We ran dielectric-dependent r²SCAN hybrid on r²SCAN geometries on Si_Sb substitutional defect at a 30° Shockley partial with Sb core in aluminum antimonide (AlSb) [#216] (Burgers vector 1/6⟨112⟩, line along ⟨110⟩, glide plane (111), core structure: glide set, with its core atoms paired along the line, one defect per 17.5 Å of line) (remark: the same calculation in r2SCAN missed its lab check in Si; includes the potential of a charged line, which depends on the cell) and found that its E<sub>b</sub> to the dislocation (q = -1, E<sub>b</sub> > 0 attractive) is 0.41 eV.
We ran DD-r²SCAN on Sc<sub>Al</sub> in rhombohedral lanthanum aluminate [#167] (ground-state configuration in each charge state) (remark: rough, as the host's stress is far from linear; the supercell may bias an open shell's anisotropy; not checked against measurements) and found that its lowest principal value of the elastic dipole tensor for q = +1, E<sub>F</sub> = E<sub>VBM</sub> (positive = expansive) is 10.9 eV, its intermediate principal component of the defect elastic dipole in charge state +1, Fermi energy at the valence-band maximum, positive for a defect that expands the host is 20.6 eV and its highest elastic dipole principal value for the defect with charge +1, Fermi level at the top of the valence band (expansion positive) is 21.7 eV.
When Si<sub>Hf</sub> in hafnon (hafnium silicate) (spin magnetic moments of 1 and 0 μB in charge states -1 and -2, respectively) is calculated with r2SCAN, the mass-weighted lattice relaxation ΔQ between the -1 and -2 charge states is 2.37 amu^½ Å and the peak atomic displacement for the -1/-2 charge-state pair is 0.19 Å.
When self-trapped holes (a peroxide at charge +2) in amorphous Ga-Zn oxide (Ga:Zn = 1:1) is calculated with HSE06 (relaxed in HSE06) (remark: a learned potential made the glass; not checked against measurements, and a related check on crystals missed), the standard deviation over sites at the top of the valence band of the effective correlation energy U is 0.42 eV.
When the band of the Al-O stretch of O bonded to Al and two Zn (mixed with the skeletal bend at Zn bonded to four O; one mode per cell) at the reacting site before the step O-AlCl2* + H2O → O-AlCl(OH)* + HCl (earlier: AlCl3 monomer binds at O-H and loses Cl as HCl) on amorphous InGaZnO<sub>4</sub> slab bearing 6.9 OH per square nanometer of surface (1.2 nm² surface cell) is calculated with PBEsol (remark: not checked against measurements; one small patch, and a learned potential made the glass; rough, from few k-points), the absolute IR intensity A per cell (E ∥ surface, both directions summed) is 360 km/mol.
When an ordered monolayer of the thiol C12H10S (R-SH → RS* + ½ H2, R = biphenyl-4-yl) on unmodified tantalum (110) (5.21 molecules per square nanometre, with 2 in the computational cell) is calculated with optB88-vdW on rev-vdW-DF2 geometries (remark: not checked against measurements; noisy by about 0.05 eV), the surface work function prior to functionalisation is 4.99 eV.
We ran harmonic transition-state theory on optB88-vdW//rev-vdW-DF2 on the reaction Si2H6* → 2 SiH3* on Si-terminated CoSi2(111) precovered with 2.7 (Cp) per nm² (supercell area of 1.49 nm²) (remark: the same calculation in rev-vdW-DF2 missed its lab check on clean surfaces' barriers; the barrier may be far too high, as the path may not begin at the reactant's lowest pose; the layer rearranges into a higher form than its reference, and a lower one may exist; the search may have missed a lower arrangement of the layer) and found that its log₁₀ of the forward rate constant k<sub>f</sub> (s⁻¹) at 200 °C is -2.8, its log₁₀ of the forward rate constant k<sub>f</sub> (s⁻¹) at 300 °C is -0.4, its log₁₀ of the forward rate constant k<sub>f</sub> (s⁻¹) at 400 °C is 1.3, its log10 of the backward rate constant in site⁻¹ s⁻¹ at 300 °C and unit coverages is -7.2 and its log10 of the reactive sticking probability at 300 °C, assuming no blocking by the layer is -11.6.
When the reaction AlCl3* → AlCl2* + Cl* on Al-terminated RuAl(100) precovered with 2.5 Me-amd per nm² (1.61 nm² cell, Me-amd: N,N'-dimethylacetamidinate) is calculated with harmonic transition-state theory on RPBE//rev-vdW-DF2 (remark: the layer rearranges into a higher form than its reference, and a lower one may exist; the barrier may be too high, as the path starts above the reactants' lowest state; the saddle has no imaginary mode on a rigid slab; may be too fast, as any rise to the separated fragments isn't counted), the log₁₀ of the forward rate constant k<sub>f</sub> (s⁻¹) at 200 °C is 6.3, the log₁₀ of the forward rate constant k<sub>f</sub> (s⁻¹) at 300 °C is 7.4 and the log₁₀ of the forward rate constant k<sub>f</sub> (s⁻¹) at 400 °C is 8.1.
We ran RPBE-D3//r²SCAN+rVV10 on Ta(NMe2)5 adsorbed on bare GaAs(110) (coverage 0.74 × 10¹⁴ cm⁻², molecular state) (remark: the same calculation in r2SCAN+rVV10 missed its lab check) and found that its energy of adsorption, negative when adsorption is favorable is -0.91 eV.
We ran PBEsol on r²SCAN geometries on Be on Hf's site in amorphous Hf41Si11N48 (mean over sites) (remark: not checked against measurements; a learned potential made the glass) and found that its E<sub>sub</sub> (vs. bulk Be and bulk Hf) is 2.23 eV.
We ran HSE06 on F on O's site next to La on Al's site in α-Al2O3 [R-3c] (charge 0, spin 1/2, about C1 symmetry, nucleus: O with 4 Al at 1.86 to 2.07 Å, 2.03 Å from the atom with the most spin) (remark: this charge is never the stable one) and found that its principal component of A(¹⁷O) with the smallest absolute value is -95.5 MHz, its ¹⁷O HFC principal value A<sub>ii</sub> (second largest in magnitude) is -95.7 MHz, its ¹⁷O HFC principal value A<sub>ii</sub> (greatest in magnitude) is -119 MHz and its core spin-polarisation contribution to A<sub>iso</sub>(¹⁷O) is 4.52 MHz.
When an F atom (bonded to W, and to 2 Hf of the surface; one of 2 alike) of intact adsorbed WF6 on bare, unpassivated (001) surface of the monoclinic polymorph of HfO<sub>2</sub> (adsorbed at an areal density of 0.95/nm²) is calculated with PBEsol ΔSCF on r²SCAN+rVV10 geometries (remark: its lab check passed, but had no case like this; the surface is metastable, as it has a lower form; at best metastable, as a reacted form is lower; a bond of the surface opens), the F 1s BE (vs. E<sub>vac</sub> of the adsorbate-free surface, one-point calibration to experiment) is 691.88 eV.
We ran optB86b-vdW on an antiparallel bilayer of CdI2-type ZnBr2 on GaSe in AbbA CbA stacking (stacking sequence read from the bottom up, capital letters denote anions, lattice-matched by strain) (remark: not checked against measurements) and found that its E<sub>VBM</sub> − E<sub>vac</sub> (top side) is -5.862 eV and its E<sub>C</sub> − E<sub>vac</sub>,top is -3.965 eV.
We ran PBEsol ΔSCF on r²SCAN+rVV10 geometries on a surface O atom (bonded to H and In, and to Al of the adsorbate; 0.8 Å above the adsorbate-free surface's top heavy atom) beside the adsorbed product of the step O-H* + AlCl3 → O-AlCl2* + HCl on hydroxylated bixbyite In<sub>2</sub>O<sub>3</sub>(111) surface with 3.4 bridging OH groups per nm² (adsorbed at an areal density of 0.56/nm²) (remark: its lab check passed, but had no case like this; the product may have lower forms) and found that its O 1s BE (vs. E<sub>vac</sub> of the adsorbate-free surface, one-point calibration to experiment) is 536.61 eV and its O 1s binding energy shift relative to the substrate peak is 2.55 eV.
We ran B3LYP-D4/C-PCM on Ti–O bond cleavage in TiF<sub>3</sub>-OTi(OH)<sub>3</sub> (a cluster model of TiO<sub>2</sub>) by HF<sub>2</sub>⁻ in aqueous solution (plus 3 explicit H2O, etchant conc. 1 M, route beginning with attachment of the incoming group to the metal) (remark: this method missed its lab check; the metal has fewer neighbors than in many solids, so may react far more easily than its film; the metal may hold too few waters; ωB97M-V's barriers on metals are below measured ones; forms with a further bridge, which can be much lower, were left out) and found that its Gibbs free energy increase at 25 °C between the two points that define the ωB97M-V barrier is 42.2 kJ/mol.
When gaseous PH2 (name: phosphorus dihydride) is calculated with binary-encounter-Bethe (BEB) theory on G0W0 levels//ωB97X-D3(BJ) (remark: not checked against measurements), the total electron ionization cross section at 70 eV is 4.70 Å², the total electron ionization cross section at 100 eV is 4.32 Å², the total electron ionization cross section at 200 eV is 3.15 Å², the total electron ionization cross section at 500 eV is 1.73 Å² and the total electron ionization cross section at 1000 eV is 1.02 Å².
We ran rev-vdW-DF2//r²SCAN+rVV10 on the reaction GaCl2* + H* → GaCl* + HCl(g) (elimination from an adsorbed fragment; the group's Cl leaves with the other site's H) at two bonded surface atoms (Al-H and N-GaCl2) on otherwise clean AlN(10-10) surface (cell area 1.23 nm²) (remark: not checked against measurements; the products lie above the transition state; the saddle covers only part of the step; the surface rearranged as it relaxed) and found that its reaction barrier is 0.13 eV and its overall barrier for reaction and desorption, taken as the largest uphill energy difference from any earlier to any later state is 1.91 eV.
We ran BEEF-vdW on rev-vdW-DF2 geometries on an ordered monolayer of the amine C6H7N (R-NH2 → RNH2*, R = phenyl) on adsorbate-free GaN(10-10) (3.04 molecules per square nanometre, with 1 in the computational cell) (remark: not checked against measurements; protons moved, so the layer isn't quite the equation's product) and found that its reaction energy per molecule relative to the uncoated surface and gas-phase molecules (negative = favorable) is -2.22 eV.
When a C atom (in C5H7O2; bonded to O and 2 C, and to N of the surface; one of 2 alike) of reacted acetylacetone (enol) (split into C5H7O2 (on N and Si) and H (on N)) on beta-Si<sub>3</sub>N<sub>4</sub> (0001) (clean surface) (adsorbed at an areal density of 0.67/nm²) is calculated with HSE06 ΔSCF on r²SCAN+rVV10 geometries (remark: not checked against measurements; the surface is metastable, as it has a lower form; other products may be lower), the core-level C 1s binding-energy shift relative to C bonded to O and 2 C in gaseous Hacac, C-O 1.25 Å, C-C 1.43 to 1.50 Å is 0.20 eV.
We ran r²SCAN molecular dynamics on the recoil ejection of CuH from the surface of H/Cu(110) at a coverage of 1.4 atoms/nm² (whole CuH group kicked away from the surface along its normal, ligands shared with neighbours included, 7 Cu-Cu and 2 H-Cu surface bonds, Cu 0.51 Å below the topmost atom, 0.72 nm² slab cell at 0 K, single trajectory, 4.787 eV recoil) and found that its E<sub>k</sub> of CuH normal to the surface (t = 151.06 fs) is 0.52 eV and its E<sub>k</sub> of CuH normal to the surface (t = 195.06 fs) is 0.33 eV.
When the Ga knock-on in gallium antimonide (GaSb) [#216] (primary knock-on atom with 4 bonds to Sb, given 8.29 eV of kinetic energy roughly 3° from [110], 38° from head-on with a bonded neighbor, aimed 0.2 Å wide of the Ga atom 4.3 Å ahead, one 144-atom simulation at 0 K) is calculated with PBEsol on r²SCAN geometries (remark: not checked against measurements), the excess energy of the relaxed damaged cell over the undamaged cell is 3.16 eV.
We ran binary-encounter-Bethe (BEB) theory on G0W0 levels//ωB97X-D3(BJ) on gaseous ZrCl2(NMe2)2 (name: dichlorobis(dimethylamido)zirconium) (remark: not checked against measurements) and found that its peak electron-impact total ionization cross section (TICS) is 28.5 Å² and its electron energy at the peak of the ionisation cross section is 72 eV.
We ran r2SCAN on an In atom (bonded to 6 O; 3.06 Å from the defect) at interstitial H (charge -1; as a hydroxyl; nearest metals Ga at 2.5 Å, In at 2.7 Å, Ga at 2.8 Å, Ga at 3.0 Å and In at 3.1 Å) in amorphous In-Ga oxide (In:Ga = 1:2) (remark: not checked against measurements; a learned potential made the glass; metals trap two of the electrons, and in HSE06 such forms are almost never as stable as charge +1; without the cell's charged background, about 0.2 eV higher per unit of positive charge; with the core hole its sign may differ) and found that its initial-state indium 1s core-electron binding energy minus its mean value in the film without defects is -0.25 eV and its initial-state ΔBE(In 1s) vs. the same atom without the defect is 0.14 eV.
We ran PBEsol on rescaled r²SCAN geometries on an added nitrogen atom in amorphous Ru<sub>72</sub>B<sub>28</sub> (in one cell, at the highest saddle of the easiest endless path, with nearby atoms Ru 1.90, Ru 1.92, Ru 2.00, Ru 2.03, B 2.05 Å away, without zero-point energy) (remark: not checked against measurements; a most stable site has a host atom moved to another place, and a lower one may have been missed; for H in metallic glasses such barriers are mostly above the measured ones; a learned potential made the glass) and found that its energy barrier to diffusion E<sub>diff</sub> is 1.60 eV.
When the solid phase of Ru(GeCl<sub>3</sub>)<sub>2</sub>(CO)<sub>4</sub> (P21/c phase, molecular solid, 2 formula units in each primitive cell) is calculated with rev-vdW-DF2 (remark: this method missed its lab check on differences between like compounds; this functional's sublimation energies depend on the pseudopotentials), the sublimation energy excluding zero-point and thermal contributions is 118.0 kJ/mol, the latent heat of sublimation at 298 K is 112.2 kJ/mol, the crystal dissociation energy into unrelaxed monomers is 120.9 kJ/mol and the molecular relaxation energy (gas-phase minimum minus isolated molecule at its crystal geometry) is -2.9 kJ/mol.
When H<sub>2</sub>O<sub>2</sub>* dissociation to 2 OH* on Rh(111) pre-covered with 6.0 Cl atoms/nm² (supercell area of 1.01 nm²) is calculated with rev-vdW-DF2 (remark: this method missed its lab check on clean surfaces' barriers; the saddle has no imaginary mode on a rigid slab; the saddle is mainly another motion than the bond's breaking), the reverse reaction barrier with respect to separately adsorbed products is 2.21 eV.
When Si(CH<sub>3</sub>)<sub>3</sub>* → Si(CH<sub>3</sub>)<sub>2</sub>* + CH<sub>3</sub>* on Co(0001) is calculated with RPBE//rev-vdW-DF2 (remark: not checked against measurements), the reaction energy at infinite separation of the adsorbed species is 0.07 eV.
We ran RPBE on r²SCAN geometries on hafnium interstitial in amorphous NbN (starting positions at the largest voids, after relaxation, mean over sites) (remark: not checked against measurements; a learned potential made the glass) and found that its E<sub>sol</sub> vs. bulk Hf is -1.28 eV.
We ran transition-state theory with Eckart tunneling on PW6B95-D3(BJ)//ωB97X-D3(BJ) on the gas-phase ligand exchange Rh(C2H4)2(acac) + SiH2Cl2 → Rh(C2H4)2Cl + SiH2ClOC(CH3)(CHC(CH3)(O)) (acac: acetylacetonate) (remark: not checked against measurements) and found that its decadic logarithm of the reaction rate constant in cm³ per molecule per second at 100 °C in the high-pressure limit is -23.9, its decadic logarithm of the reaction rate constant in cm³ per molecule per second at 200 °C in the high-pressure limit is -22.1, its decadic logarithm of the reaction rate constant in cm³ per molecule per second at 300 °C in the high-pressure limit is -20.9 and its decadic logarithm of the reaction rate constant in cm³ per molecule per second at 400 °C in the high-pressure limit is -20.0.
When the reaction CH<sub>3</sub>CH<sub>2</sub>OH* → CH<sub>3</sub>CH<sub>2</sub>O* + H* on Mo(110) with 1.1 toluene per nm² preadsorbed (supercell area of 1.75 nm²) is calculated with r²SCAN+rVV10//rev-vdW-DF2 (remark: the same calculation in rev-vdW-DF2 missed its lab check on clean surfaces' barriers; any barrier to entering the layer is left out), the transition-state level on the energy profile, with the gas-phase reactant as zero is -0.76 eV.
We ran r²SCAN+rVV10//rev-vdW-DF2 on Ni(CH2CHCH2)Cp adsorbed on Ni/Si-terminated NiSi(010) (axes b < a < c) (remark: the same calculation in rev-vdW-DF2 missed its lab check on binding energies) and found that its adsorption Gibbs free energy ΔG<sub>ads</sub>(T, p) at T = 200 °C and p = 10 Pa, harmonic approximation is -1.63 eV, its adsorption Gibbs free energy ΔG<sub>ads</sub>(T, p) at T = 300 °C and p = 10 Pa, harmonic approximation is -1.32 eV and its adsorption Gibbs free energy ΔG<sub>ads</sub>(T, p) at T = 400 °C and p = 10 Pa, harmonic approximation is -1.02 eV.
We ran rev-vdW-DF2 on CHCNH adsorbed on Al/Cu-terminated θ-CuAl2(101) and found that its nearest surface Al distance from adsorbate C is 2.08 Å, its nearest surface Cu distance from adsorbate C is 2.18 Å, its nearest surface Al distance from adsorbate N is 1.96 Å, its nearest surface Cu distance from adsorbate N is 2.14 Å, its d_C–H of the adsorbed species is 1.10 Å and its d(C–C) in the adsorbate is 1.43 Å.